Calculated properties

Formula & Space group & Theory & Resistivity times mean free path along worst axis [×10⁻¹⁶ Ω m²] \\
\hline
AlCuLu & P-62m, hexagonal & r²SCAN & 15.4 \\
Pd2CoSc3 & P4/mmm, tetragonal & r²SCAN & 46.8 \\